Relaxed structures from a DFT study of interstitial H near the interface of orthorhombic Hf0.5Zr0.5O2(100) on amorphous Al2O3

They can include metastable forms and reference structures, such as a clean host or a free molecule. Learned potentials proposed many of the starting structures, and made any amorphous part.

A periodic cell (Al54HHf25O181Zr25, net moment 1 μB), relaxed in r2SCAN:
286
Lattice="11.3069 0 0 0.0483 11.343 0 0 0 24.4208" pbc="T T T"
O 7.109 3.95 0.001
O 6.173 1.591 0.06
O 3.613 8.169 0.118
O 7.526 8.669 0.102
O 4.488 10.756 0.089
O 1.362 3.392 0.177
O 4.685 4.47 0.211
O 8.618 6.103 0.153
O 10.083 10.058 0.375
O 8.988 2.16 0.504
O 11.127 6.443 0.499
O 1.821 10.979 0.511
Zr 6.419 11.108 0.957
Zr 8.857 4.234 1.15
Zr 4.142 6.378 1.064
Zr 1.912 1.637 1.155
Zr 11.106 8.306 1.246
Hf 1.067 5.064 1.429
Hf 5.536 3.038 1.453
Hf 7.556 7.204 1.51
Hf 3.259 9.727 1.474
Hf 9.876 0.601 1.551
O 3.791 1.816 1.787
O 8.171 10.932 1.95
O 10.647 4.039 2.068
O 1.56 8.593 2.063
O 5.936 6.15 2.211
O 9.442 7.908 2.412
O 0.416 1.123 2.494
O 7.309 3.403 2.538
O 2.796 5.63 2.525
O 5.098 10.209 2.468
O 6.072 1.211 2.68
O 3.876 7.992 2.73
O 1.631 3.388 2.783
O 8.371 5.66 2.793
O 10.581 10.256 2.853
O 0.375 6.414 3.08
O 7.099 8.53 3.1
O 2.651 10.942 3.112
O 9.398 1.752 3.208
O 4.876 3.929 3.207
Zr 4.364 0.635 3.734
Zr 8.81 9.649 3.72
Zr 11.151 2.883 3.792
Zr 2.126 7.425 3.799
Zr 6.592 5.123 3.873
Hf 7.565 1.838 4.074
Hf 3.076 4.076 4.121
Hf 9.886 6.361 4.08
Hf 5.338 8.65 4.1
Hf 0.81 10.89 4.104
O 3.179 2.013 4.615
O 0.953 8.854 4.639
O 7.718 11.113 4.606
O 10.01 4.332 4.654
O 5.445 6.609 4.686
O 0.154 1.272 5.129
O 2.417 5.818 5.127
O 9.224 8.089 5.089
O 4.695 10.387 5.124
O 6.948 3.525 5.177
O 5.808 1.302 5.351
O 1.321 3.542 5.41
O 8.102 5.828 5.383
O 3.566 8.122 5.382
O 10.376 10.365 5.421
O 8.851 2.014 5.817
O 4.358 4.284 5.833
O 11.139 6.556 5.803
O 6.638 8.844 5.796
O 2.094 11.07 5.83
Zr 1.971 1.778 6.425
Zr 8.757 4.079 6.424
Zr 4.233 6.36 6.42
Zr 11.019 8.627 6.41
Zr 6.522 10.906 6.4
Hf 9.996 0.61 6.724
Hf 0.974 5.138 6.734
Hf 7.774 7.421 6.723
Hf 5.503 2.863 6.753
Hf 3.267 9.693 6.756
O 6.091 6.253 7.246
O 3.808 1.701 7.291
O 10.596 3.979 7.295
O 1.552 8.557 7.284
O 8.346 10.799 7.278
O 0.47 1.104 7.739
O 2.744 5.653 7.717
O 7.269 3.413 7.761
O 9.54 7.94 7.765
O 5.071 10.184 7.803
O 6.195 1.139 8.003
O 8.464 5.668 7.996
O 3.912 7.948 8.009
O 10.674 10.197 8.025
O 1.627 3.382 8.059
O 9.415 1.777 8.465
O 4.907 3.972 8.49
O 0.384 6.278 8.453
O 7.17 8.508 8.454
O 2.689 10.785 8.496
Zr 6.633 5.161 9.022
Zr 2.135 7.37 9.021
Zr 4.437 0.545 9.072
Zr 11.124 2.857 9.062
Zr 8.863 9.717 9.084
Hf 0.844 10.811 9.305
Hf 7.625 1.856 9.409
Hf 3.116 3.973 9.388
Hf 9.895 6.399 9.358
Hf 5.391 8.578 9.418
O 5.372 6.532 9.834
O 3.192 1.942 9.948
O 0.93 8.791 9.906
O 7.776 11.194 9.94
O 10.085 4.377 9.998
O 0.19 1.184 10.31
O 2.437 5.705 10.258
O 7.039 3.595 10.35
O 9.308 8.118 10.432
O 8.07 5.899 10.556
O 4.651 10.297 10.556
O 10.328 10.434 10.641
O 5.74 1.389 10.689
O 1.308 3.461 10.73
O 3.507 8.034 10.684
O 6.788 8.897 11.002
O 8.915 2.042 11.164
O 4.364 4.229 11.229
O 11.136 6.613 11.185
O 2.063 10.879 11.224
Zr 1.886 1.532 11.539
Zr 8.639 4.167 11.656
Zr 4.11 6.264 11.653
Zr 11.079 8.764 11.652
Zr 6.502 10.867 11.658
Hf 0.815 5.053 11.872
Hf 7.894 7.431 11.965
Hf 3.408 9.537 12.125
Hf 10.008 0.605 12.16
Hf 5.345 2.713 12.207
O 5.919 6.862 12.347
O 10.474 4.137 12.665
O 8.469 10.687 12.71
O 3.427 1.972 12.774
O 2.35 5.911 12.764
O 1.508 8.529 12.818
O 0.377 1.635 12.953
O 7.091 3.42 12.969
O 8.355 5.726 13.109
O 9.7 8.093 13.148
O 11.115 10.358 13.142
O 6.09 0.946 13.211
O 5.21 9.766 13.272
O 3.819 7.686 13.461
O 9.404 2.004 13.928
Al 10.955 2.975 13.942
Al 5.639 7.847 13.887
O 7.416 8.252 13.864
O 2.87 10.463 13.916
O 1.371 3.86 13.954
Al 2.104 7.179 14.044
O 4.41 3.821 14.137
Al 8.696 9.526 14.073
Al 2.905 2.898 14.192
Al 1.206 9.928 14.198
Al 7.886 2.745 14.365
O 0.329 6.377 14.512
Al 7.7 5.776 14.736
Al 10.197 7.37 14.748
Al 6.4 0.326 14.814
O 5.956 6.101 14.794
Al 4.232 9.949 14.997
Al 4.516 5.19 15.172
O 1.588 8.43 15.313
O 7.796 10.568 15.268
O 8.041 4.164 15.439
Al 0.948 4.94 15.403
O 2.787 5.835 15.398
O 10.043 9.058 15.437
O 6.969 1.819 15.503
O 5.27 8.508 15.516
O 2.407 2.111 15.588
O 10.785 3.882 15.603
O 0.789 10.977 15.663
O 8.953 6.597 15.754
O 5.085 11.317 15.818
Al 1.684 0.904 16.504
O 3.258 9.931 16.534
Al 9.344 4.01 16.643
Al 11.034 9.959 16.61
O 4.496 4.926 16.954
Al 6.156 8.166 16.988
Al 2.222 8.652 16.959
Al 8.236 10.316 16.954
Al 7.316 1.976 17.19
O 9.064 2.342 17.248
O 1.21 5.189 17.248
Al 2.937 5.72 17.3
O 7.891 8.643 17.342
O 6.692 6.479 17.413
O 9.836 10.918 17.464
Al 4.355 10.997 17.485
O 0.489 1.413 17.741
Al 8.587 6.895 17.657
O 7.32 0.294 17.775
Al 6.043 4.865 17.828
O 3.077 7.378 17.815
O 0.733 9.155 17.844
O 2.793 0.619 17.867
O 5.366 9.412 17.93
O 6.453 3.204 17.965
O 8.953 5.078 17.996
Al 10.126 1.239 18.139
O 10.36 7.122 18.268
Al 0.219 5.81 18.595
O 5.055 0.263 19.017
Al 1.635 1.065 19.167
Al 0.068 8.298 19.328
H 4.298 5.234 19.436
O 3.279 5.293 19.381
Al 6.897 0.08 19.483
O 1.249 6.914 19.512
O 5.781 4.993 19.615
Al 4.997 9.247 19.608
O 10.13 2.072 19.744
O 1.612 2.832 19.738
O 7.98 6.812 19.719
O 10.825 4.696 19.763
Al 3.032 7.344 19.812
O 3.212 9.234 19.833
O 4.966 7.493 19.871
Al 9.023 5.136 19.959
O 0.52 11.18 19.99
O 8.7 0.129 20.117
O 9.85 8.883 20.139
O 4.419 2.826 20.291
O 8.073 3.704 20.292
Al 2.97 3.771 20.325
Al 6.316 6.504 20.337
O 6.758 1.626 20.354
Al 11.318 3.154 20.413
Al 6.243 3.378 20.412
O 6.407 9.998 20.373
O 2.752 0.564 20.515
Al 4.448 1.063 20.452
Al 8.546 1.95 20.639
Al 10.22 10.589 20.66
Al 2.039 10.258 20.763
O 0.862 8.895 20.958
Al 8.917 7.692 21.163
O 9.314 5.975 21.563
O 3.034 7.172 21.803
O 4.995 0.293 21.975
O 2.458 4.272 21.955
O 7.737 8.697 22.036
O 0.166 2.719 22.113
O 6.408 6.252 22.057
Al 6.32 10.29 22.123
O 6.164 3.537 22.231
O 8.688 2.073 22.401
O 0.459 6.346 22.427
Al 0.269 8.108 22.413
O 2.78 10.099 22.416
O 10.318 10.546 22.407
O 5.29 8.885 22.557
Al 2.113 5.902 22.66
Al 3.587 8.556 22.825
Al 1.725 2.954 22.942
O 9.863 7.977 22.886
Al 3.634 0.14 23.126
Al 6.588 7.773 23.117
Al 7.21 2.5 23.338
Al 10.054 5.982 23.303
O 2.717 1.601 23.374
Al 10.139 2.444 23.438
Al 6.029 4.983 23.396
Al 8.845 9.573 23.42
O 7.44 10.865 23.387
O 10.031 4.206 23.766
O 0.826 8.921 23.83
Al 0.257 10.665 23.827
O 11.138 1.081 24.225
O 5.905 6.669 24.315
O 2.413 5.826 24.376

A periodic cell (Al54HHf25O181Zr25, charge +1), relaxed in HSE06:
286
Lattice="11.3069 0 0 0.0483 11.343 0 0 0 24.4208" pbc="T T T"
O 6.199 1.592 0.092
O 7.109 3.961 0.06
O 3.622 8.162 0.136
O 7.554 8.652 0.098
O 4.483 10.752 0.085
O 1.387 3.39 0.159
O 4.698 4.487 0.228
O 8.634 6.095 0.165
O 10.083 10.055 0.384
O 8.959 2.176 0.472
O 11.141 6.454 0.489
O 1.816 10.988 0.507
Zr 6.401 11.117 0.96
Zr 1.905 1.638 1.135
Zr 4.152 6.372 1.073
Zr 8.862 4.241 1.152
Zr 11.102 8.296 1.245
Hf 1.072 5.057 1.422
Hf 9.861 0.61 1.549
Hf 5.532 3.038 1.464
Hf 7.558 7.205 1.509
Hf 3.244 9.731 1.474
O 3.772 1.819 1.799
O 8.149 10.951 1.954
O 10.644 4.046 2.072
O 1.533 8.617 2.079
O 5.924 6.187 2.239
O 9.443 7.919 2.419
O 0.407 1.139 2.483
O 2.786 5.644 2.526
O 5.078 10.221 2.466
O 7.298 3.412 2.563
O 6.046 1.217 2.704
O 3.848 8.003 2.741
O 1.617 3.399 2.782
O 8.359 5.664 2.794
O 10.541 10.292 2.87
O 0.366 6.43 3.072
O 7.092 8.549 3.095
O 2.639 10.953 3.114
O 9.386 1.777 3.198
O 4.87 3.956 3.207
Zr 4.337 0.634 3.729
Zr 8.785 9.654 3.711
Zr 11.137 2.886 3.778
Zr 2.104 7.429 3.791
Zr 6.582 5.125 3.865
Hf 7.552 1.841 4.078
Hf 3.064 4.082 4.115
Hf 9.876 6.365 4.078
Hf 5.324 8.644 4.091
Hf 0.793 10.891 4.1
O 3.182 2.023 4.628
O 7.724 11.117 4.63
O 10.012 4.338 4.665
O 5.45 6.615 4.709
O 0.944 8.86 4.653
O 0.142 1.279 5.118
O 2.403 5.824 5.119
O 9.208 8.098 5.085
O 4.685 10.387 5.115
O 6.929 3.532 5.182
O 5.803 1.294 5.373
O 1.307 3.543 5.404
O 8.093 5.825 5.382
O 3.55 8.119 5.381
O 10.37 10.365 5.443
O 8.84 2.032 5.819
O 4.341 4.3 5.835
O 11.127 6.576 5.8
O 6.625 8.861 5.799
O 2.088 11.092 5.825
Zr 1.938 1.782 6.402
Zr 8.734 4.079 6.414
Zr 4.214 6.36 6.407
Zr 10.992 8.627 6.402
Zr 6.496 10.898 6.39
Hf 9.963 0.611 6.724
Hf 5.48 2.87 6.744
Hf 0.946 5.138 6.721
Hf 7.747 7.416 6.716
Hf 3.245 9.693 6.739
O 3.767 1.721 7.303
O 10.562 3.991 7.309
O 6.063 6.266 7.26
O 1.515 8.599 7.303
O 8.295 10.833 7.321
O 0.438 1.111 7.724
O 2.711 5.668 7.699
O 7.246 3.411 7.758
O 9.507 7.952 7.762
O 5.034 10.204 7.794
O 6.126 1.151 8.042
O 1.593 3.387 8.046
O 8.429 5.67 7.996
O 3.881 7.953 7.995
O 10.622 10.202 8.037
O 0.36 6.297 8.444
O 9.388 1.774 8.482
O 4.888 3.984 8.485
O 7.154 8.521 8.457
O 2.676 10.81 8.493
Zr 4.372 0.576 9.043
Zr 11.095 2.857 9.044
Zr 6.609 5.152 9.013
Zr 2.099 7.382 8.996
Zr 8.829 9.711 9.081
Hf 0.812 10.803 9.294
Hf 7.592 1.843 9.421
Hf 3.085 3.99 9.358
Hf 9.865 6.392 9.353
Hf 5.367 8.57 9.398
O 5.364 6.534 9.831
O 3.184 1.957 9.938
O 0.906 8.802 9.923
O 10.082 4.372 10.016
O 7.705 11.165 9.995
O 2.427 5.722 10.224
O 0.179 1.181 10.288
O 7.018 3.584 10.344
O 9.268 8.116 10.422
O 4.722 10.327 10.514
O 8.053 5.876 10.559
O 3.498 8.056 10.635
O 10.279 10.432 10.643
O 5.725 1.338 10.72
O 1.294 3.461 10.703
O 6.749 8.893 11.025
O 8.879 2.026 11.173
O 4.342 4.228 11.223
O 11.093 6.623 11.173
O 2.082 10.911 11.18
Zr 1.845 1.545 11.517
Zr 4.066 6.271 11.616
Zr 11.023 8.755 11.646
Zr 8.605 4.155 11.661
Zr 6.489 10.857 11.702
Hf 0.757 5.045 11.841
Hf 7.836 7.404 11.966
Hf 3.361 9.527 12.091
Hf 9.98 0.61 12.185
Hf 5.301 2.725 12.218
O 5.874 6.817 12.344
O 3.386 1.964 12.741
O 10.433 4.141 12.667
O 2.294 5.907 12.71
O 1.465 8.537 12.783
O 8.4 10.689 12.76
O 0.353 1.649 12.919
O 7.075 3.38 12.964
O 8.296 5.714 13.124
O 11.086 10.355 13.114
O 6.077 0.899 13.224
O 9.633 8.09 13.151
O 5.169 9.779 13.201
O 3.768 7.683 13.341
O 9.409 2.003 13.925
O 1.344 3.85 13.943
Al 5.561 7.812 13.871
O 7.335 8.228 13.86
O 2.834 10.458 13.872
Al 10.947 2.996 13.951
Al 2.082 7.156 14.012
O 4.4 3.76 14.119
Al 8.628 9.482 14.093
Al 2.867 2.874 14.174
Al 1.175 9.915 14.172
Al 7.896 2.756 14.369
O 0.281 6.395 14.516
Al 6.402 0.311 14.843
Al 7.627 5.804 14.752
O 5.869 6.092 14.814
Al 10.139 7.363 14.763
Al 4.165 9.993 14.977
Al 4.447 5.128 15.173
O 2.752 5.792 15.316
O 1.612 8.426 15.265
O 7.723 10.466 15.331
O 8.04 4.185 15.419
Al 0.968 4.974 15.397
O 10.011 9.064 15.42
O 7.033 1.78 15.503
O 2.392 2.05 15.544
O 5.045 8.476 15.452
O 10.78 3.92 15.608
O 0.781 10.971 15.632
O 8.843 6.673 15.795
O 5.062 11.316 15.807
Al 1.716 0.861 16.51
O 3.2 9.996 16.539
Al 9.327 4.043 16.642
Al 11.005 9.987 16.576
O 4.46 4.878 16.942
Al 2.22 8.645 16.905
Al 8.226 10.364 16.998
Al 5.227 7.844 17.079
Al 7.335 2.006 17.197
O 1.228 5.244 17.228
O 9.08 2.381 17.267
O 9.84 11 17.407
Al 2.963 5.657 17.487
O 6.509 6.583 17.473
O 3.413 7.404 17.502
Al 4.361 11.006 17.491
O 0.533 1.399 17.744
Al 8.506 6.875 17.722
O 7.298 0.324 17.795
O 8.299 8.774 17.813
O 0.712 9.139 17.77
O 2.844 0.669 17.88
O 6.432 3.228 17.889
Al 5.96 4.87 17.912
O 5.353 9.388 17.897
O 8.867 5.091 17.993
Al 10.167 1.284 18.134
O 10.363 7.07 18.347
Al 0.3 5.839 18.616
H 8.728 8.921 18.695
O 5.054 0.184 19.069
Al 1.676 1.089 19.181
O 3.158 5.383 19.315
O 1.378 7.057 19.33
Al 0.082 8.325 19.291
Al 6.92 0.102 19.515
Al 5.018 9.303 19.61
O 10.871 4.71 19.739
O 5.879 4.955 19.678
O 7.991 6.819 19.728
O 10.197 2.079 19.751
O 1.688 2.851 19.75
O 3.225 9.181 19.834
Al 9.053 5.136 19.947
Al 3.122 7.253 19.945
O 5.002 7.521 19.861
O 0.552 11.155 19.977
O 8.74 0.15 20.097
O 9.818 8.92 20.08
Al 3.067 3.887 20.25
O 4.455 2.831 20.321
O 8.138 3.69 20.308
Al 6.318 6.483 20.345
O 6.791 1.641 20.358
Al 0.082 3.175 20.405
O 6.464 9.992 20.378
O 2.766 0.536 20.526
Al 4.449 1.074 20.466
Al 6.285 3.39 20.485
Al 8.594 1.963 20.64
Al 2.053 10.226 20.748
Al 10.253 10.61 20.664
O 0.828 8.876 20.949
Al 8.934 7.685 21.175
O 9.346 5.975 21.553
O 3.061 7.16 21.839
O 2.516 4.292 21.937
O 5.003 0.275 21.972
O 7.759 8.696 22.044
O 0.209 2.747 22.112
O 6.421 6.258 22.077
Al 6.333 10.285 22.13
O 6.244 3.524 22.291
O 8.737 2.059 22.402
O 0.489 6.346 22.419
Al 0.285 8.104 22.427
O 2.783 10.073 22.411
O 10.327 10.536 22.408
O 5.31 8.878 22.565
Al 2.134 5.882 22.68
Al 3.614 8.559 22.849
Al 1.785 2.967 22.913
O 9.878 7.971 22.869
Al 3.632 0.127 23.112
Al 6.608 7.768 23.124
Al 10.069 5.981 23.301
O 2.728 1.592 23.381
Al 7.307 2.494 23.416
Al 10.18 2.46 23.424
Al 6.056 4.98 23.417
Al 8.846 9.57 23.423
O 7.434 10.854 23.409
O 10.04 4.212 23.779
O 0.821 8.924 23.845
Al 0.249 10.665 23.836
O 11.127 1.084 24.235
O 5.924 6.673 24.337
O 2.427 5.822 24.391

A periodic cell (Al54HHf25O181Zr25, charge +1), relaxed in HSE06:
286
Lattice="11.3069 0 0 0.0483 11.343 0 0 0 24.4208" pbc="T T T"
O 7.105 3.958 0.03
O 6.182 1.597 0.083
O 3.609 8.167 0.126
O 7.537 8.654 0.097
O 4.479 10.767 0.095
O 1.358 3.382 0.191
O 4.692 4.488 0.231
O 8.623 6.093 0.171
O 10.073 10.058 0.391
O 8.974 2.177 0.5
O 11.132 6.456 0.509
O 1.808 10.988 0.517
Zr 6.402 11.12 0.958
Zr 4.141 6.378 1.065
Zr 1.906 1.631 1.154
Zr 8.857 4.237 1.152
Zr 11.101 8.305 1.241
Hf 1.064 5.065 1.43
Hf 5.529 3.042 1.466
Hf 7.557 7.208 1.509
Hf 3.244 9.731 1.472
Hf 9.863 0.609 1.556
O 3.774 1.828 1.806
O 8.149 10.953 1.958
O 10.635 4.061 2.087
O 1.535 8.615 2.08
O 5.923 6.188 2.233
O 9.443 7.92 2.419
O 0.407 1.141 2.494
O 2.788 5.647 2.526
O 5.082 10.222 2.467
O 7.297 3.416 2.554
O 6.05 1.221 2.702
O 3.852 8.006 2.741
O 1.616 3.404 2.796
O 8.359 5.667 2.799
O 10.548 10.289 2.876
O 0.375 6.43 3.087
O 7.097 8.55 3.098
O 2.643 10.962 3.113
O 9.392 1.778 3.208
O 4.874 3.958 3.212
Zr 4.345 0.637 3.731
Zr 8.789 9.653 3.712
Zr 11.139 2.892 3.784
Zr 2.111 7.432 3.793
Zr 6.585 5.13 3.864
Hf 7.558 1.845 4.078
Hf 3.069 4.087 4.119
Hf 9.881 6.367 4.077
Hf 5.329 8.65 4.091
Hf 0.799 10.896 4.106
O 3.193 2.028 4.633
O 7.735 11.123 4.63
O 10.02 4.343 4.674
O 5.458 6.62 4.708
O 0.961 8.866 4.658
O 0.154 1.285 5.128
O 2.417 5.83 5.127
O 9.223 8.102 5.087
O 4.697 10.393 5.118
O 6.943 3.538 5.181
O 5.814 1.299 5.374
O 1.321 3.548 5.415
O 8.102 5.831 5.382
O 3.566 8.124 5.388
O 10.387 10.369 5.448
O 8.852 2.037 5.823
O 4.356 4.307 5.839
O 11.139 6.579 5.806
O 6.639 8.867 5.797
O 2.102 11.098 5.83
Zr 1.956 1.787 6.407
Zr 8.751 4.086 6.414
Zr 4.232 6.365 6.411
Zr 11.014 8.631 6.405
Zr 6.514 10.902 6.39
Hf 9.982 0.618 6.725
Hf 5.497 2.878 6.745
Hf 0.966 5.147 6.726
Hf 7.767 7.423 6.713
Hf 3.262 9.7 6.744
O 3.786 1.729 7.308
O 10.583 4 7.311
O 6.081 6.276 7.262
O 1.537 8.602 7.308
O 8.317 10.835 7.318
O 0.46 1.118 7.733
O 2.736 5.672 7.715
O 7.265 3.419 7.759
O 9.528 7.958 7.762
O 5.055 10.21 7.796
O 6.147 1.158 8.038
O 8.451 5.678 7.99
O 3.9 7.963 8.01
O 10.647 10.208 8.04
O 1.614 3.396 8.059
O 0.39 6.308 8.45
O 9.414 1.781 8.48
O 4.909 3.992 8.489
O 7.177 8.527 8.453
O 2.699 10.823 8.499
Zr 4.396 0.585 9.043
Zr 11.116 2.868 9.048
Zr 6.632 5.163 9.012
Zr 2.128 7.389 9.01
Zr 8.852 9.715 9.078
Hf 9.892 6.396 9.348
Hf 0.834 10.82 9.295
Hf 7.615 1.857 9.412
Hf 3.107 4.011 9.365
Hf 5.395 8.579 9.403
O 5.388 6.542 9.835
O 3.219 1.976 9.95
O 0.958 8.821 9.93
O 10.091 4.377 10.001
O 7.739 11.18 9.981
O 0.212 1.197 10.303
O 7.039 3.594 10.346
O 2.458 5.739 10.251
O 9.317 8.123 10.418
O 8.079 5.89 10.546
O 4.76 10.337 10.515
O 10.325 10.439 10.636
O 5.758 1.349 10.711
O 1.324 3.483 10.72
O 3.54 8.067 10.673
O 6.801 8.907 11.008
O 8.909 2.035 11.162
O 4.376 4.249 11.231
O 11.143 6.627 11.175
O 2.128 10.932 11.199
Zr 1.886 1.566 11.527
Zr 8.641 4.164 11.647
Zr 4.116 6.285 11.638
Zr 11.074 8.765 11.645
Zr 6.536 10.867 11.693
Hf 0.818 5.07 11.873
Hf 7.892 7.424 11.956
Hf 3.402 9.552 12.112
Hf 10.021 0.619 12.165
Hf 5.339 2.735 12.201
O 5.916 6.857 12.34
O 10.475 4.144 12.652
O 2.366 5.928 12.75
O 8.453 10.69 12.71
O 3.423 1.988 12.762
O 1.513 8.546 12.799
O 0.393 1.653 12.929
O 7.1 3.398 12.957
O 8.342 5.717 13.091
O 9.699 8.096 13.134
O 11.127 10.365 13.119
O 6.118 0.917 13.206
O 5.221 9.791 13.197
O 3.825 7.713 13.441
O 7.414 8.256 13.839
O 9.426 2.001 13.905
Al 10.966 2.992 13.933
O 1.378 3.875 13.937
Al 5.644 7.832 13.877
O 2.882 10.446 13.906
Al 2.115 7.188 14.034
O 4.421 3.804 14.142
Al 8.695 9.518 14.076
Al 2.902 2.901 14.193
Al 1.21 9.925 14.196
Al 7.909 2.742 14.355
O 0.337 6.386 14.49
Al 7.706 5.771 14.728
Al 10.203 7.374 14.737
Al 6.412 0.332 14.831
O 5.957 6.098 14.787
Al 4.232 9.948 14.999
Al 4.521 5.179 15.177
O 1.598 8.431 15.301
O 7.799 10.562 15.267
O 8.068 4.162 15.416
Al 0.953 4.954 15.394
O 2.794 5.832 15.386
O 10.053 9.063 15.413
O 6.996 1.819 15.495
O 5.292 8.529 15.49
O 2.379 2.106 15.57
O 10.796 3.888 15.587
O 8.955 6.604 15.735
O 0.796 10.972 15.656
O 5.083 11.318 15.808
Al 1.68 0.903 16.508
O 3.265 9.925 16.53
Al 9.356 4.01 16.637
Al 11.035 9.961 16.604
O 4.494 4.939 16.955
Al 6.164 8.172 16.978
Al 2.219 8.653 16.956
Al 8.236 10.32 16.957
Al 7.335 1.986 17.186
O 9.082 2.343 17.244
O 1.205 5.207 17.236
Al 2.933 5.726 17.298
O 7.895 8.645 17.33
O 6.695 6.485 17.407
O 9.836 10.917 17.454
Al 4.355 10.997 17.485
O 0.488 1.395 17.749
Al 8.589 6.894 17.655
O 7.326 0.303 17.773
Al 6.04 4.876 17.836
O 3.075 7.381 17.811
O 0.727 9.15 17.832
O 2.793 0.617 17.861
O 6.467 3.226 17.917
O 5.369 9.411 17.926
O 8.971 5.084 17.983
Al 10.125 1.232 18.153
O 10.356 7.128 18.272
Al 0.214 5.817 18.592
O 5.058 0.272 19.009
Al 1.635 1.056 19.171
Al 0.068 8.301 19.329
H 4.284 5.233 19.438
O 3.275 5.286 19.384
Al 6.895 0.089 19.483
O 1.248 6.92 19.505
O 5.783 4.985 19.623
Al 5.001 9.239 19.607
O 10.132 2.077 19.749
O 1.615 2.823 19.749
O 7.979 6.803 19.723
O 10.829 4.697 19.76
Al 3.029 7.347 19.816
O 3.218 9.229 19.836
O 4.968 7.488 19.873
Al 9.027 5.139 19.96
O 0.521 11.174 20
O 8.706 0.137 20.11
O 9.854 8.88 20.15
O 4.422 2.826 20.319
O 8.074 3.709 20.295
Al 2.97 3.766 20.337
Al 6.316 6.497 20.346
O 6.76 1.635 20.352
Al 0.015 3.156 20.417
O 6.397 10.01 20.376
O 2.757 0.553 20.511
Al 4.45 1.06 20.451
Al 6.246 3.384 20.45
Al 8.547 1.956 20.642
Al 10.219 10.586 20.668
Al 2.042 10.251 20.767
O 0.863 8.893 20.962
Al 8.915 7.69 21.167
O 9.319 5.978 21.565
O 3.031 7.172 21.809
O 4.989 0.294 21.978
O 2.448 4.273 21.962
O 7.734 8.7 22.034
O 0.163 2.727 22.12
O 6.406 6.253 22.068
Al 6.31 10.289 22.129
O 6.183 3.54 22.261
O 8.69 2.077 22.405
O 0.458 6.357 22.441
Al 0.259 8.117 22.418
O 2.779 10.094 22.422
O 10.306 10.535 22.416
O 5.289 8.882 22.565
Al 2.109 5.906 22.666
Al 3.588 8.554 22.829
O 9.855 7.973 22.895
Al 1.719 2.956 22.952
Al 3.625 0.141 23.124
Al 6.589 7.774 23.119
Al 10.054 5.989 23.307
O 2.704 1.599 23.388
Al 7.234 2.507 23.372
Al 10.139 2.454 23.44
Al 6.037 4.989 23.414
Al 8.835 9.567 23.423
O 7.417 10.854 23.408
O 10.031 4.213 23.783
O 0.809 8.929 23.841
Al 0.236 10.667 23.836
O 11.118 1.081 24.233
O 5.91 6.673 24.327
O 2.418 5.819 24.381
